Computed values

r²SCAN+U+rVV10 run on CuRhF5 (space group C2/c) finished: average QTAIM atomic volume of Cu = 10.3 Å³, average QTAIM atomic volume of Rh = 12.1 Å³, average QTAIM atomic volume of F = 12.8 Å³